Calculated properties

## BeZnS2, (11-20) film, about 7 Å thick ({110} on the underlying cubic axes), with Se for the outermost S
r²SCAN+rVV10 results
calculated band gap: 3.47 eV